[hybrid DFT (HSE06)] chalcopyrite ZnGeAs2 (I-42d): magnetization M = 0.00 μB per atom
[r2SCAN+rVV10] AsB2P (R3m, #160): magnetization M = 0.00 μB per atom
[DFT (r2SCAN)] barium disilicide (P6/mmm, #191): magnetization M = 0.00 μB per atom
[DFT (r2SCAN)] Np3O8 (Pm): magnetization M = 0.00 μB per atom
[DFT (r2SCAN)] GaNZr2 (P6_3/mmc, #194): magnetization M = 0.00 μB per atom
[vdW-DF3-opt2] K4Bi2O (I4/mmm): magnetization M = 0.00 μB per atom
[DFT (r2SCAN)] AgAuLa2O6 (P2/c, #13): magnetization M = 0.00 μB per atom
[DFT (r2SCAN)] BeS3Si (P4_2/mcm, #132): magnetization M = 0.00 μB per atom
[vdW-DF-cx] O3SbY (R-3, #148): magnetization M = 0.00 μB per atom
[hybrid DFT (HSE06)] BiGaO3 (R3c, #161): magnetization M = 0.00 μB per atom
[hybrid DFT (HSE06)] Al7Cs2Sb5 (P-4m2, #115): magnetization M = 0.00 μB per atom
[DFT (r2SCAN)] Ba2HfLa2Mg3Nd2O18Ta2 (P-3, #147) (remark: 4f moments left out): magnetization M = 0.00 μB per atom
[DFT-PBEsol] RhRuTi2 (Fm-3m, #225): magnetization M = 0.00 μB per atom
[r2SCAN+rVV10] NaVO3 (R3c): magnetization M = 0.00 μB per atom
[HSEsol] CaIn4Te3 (I4/mcm, #140): magnetization M = 0.00 μB per atom
[DFT (r2SCAN)] AsBi3Ga4 (I-42m, #121): magnetization M = 0.00 μB per atom
[DFT (r2SCAN)] Mg2SnGeSb4 (I-4): magnetization M = 0.00 μB per atom
[DFT (r2SCAN)] CaF4Zn (I4_1/a, #88): magnetization M = 0.00 μB per atom
[r2SCAN+U] Ra2CaWO6 (Fm-3m): magnetization M = 0.00 μB per atom
[r2SCAN+U] Mo2O11V2 (C2, #5): magnetization M = 0.00 μB per atom
[DFT (r2SCAN)] LaO4SbSiTh (Pbcm, #57): magnetization M = 0.00 μB per atom
[DFT (r2SCAN)] O4Sr2Zr (Pbca, #61): magnetization M = 0.00 μB per atom
[r2SCAN+rVV10] H4N4TcV (Pmma, #51): magnetization M = 0.00 μB per atom
[r2SCAN+rVV10] GeMg4Ni4Sb3 (P-43m, #215): magnetization M = 0.00 μB per atom